Calculated properties

When monoclinic Al4As3Ga2Sb3 [#6] is calculated with PET-OMat-S (machine-learned potential), the formation energy is -0.25 eV/atom.
We ran DFT-r2SCAN on cubic AgAu7 [#225] and found that its electronic density of states near the Fermi level (within about 0.4 eV) is 0.270 states/eV per atom.
When Ca_Sr in tetragonal CoO4SrY [#107] (1 of 5 replaced) is calculated with DFT-PBEsol, the lattice parameter a is 3.688 Å, the unit-cell edge length c is 11.82 Å, the ⟨d⟩ from the doped site to its 9 NNs is 2.552 Å and the atomic volume change ΔΩ/Ω0 is -0.942 %.
We ran MACE-MPA-0 (machine-learned potential) on a HP3-silicon(IV) sulfide(110) slab (11.4 Å thick layer) and found that its specific surface energy is 0.46 J/m².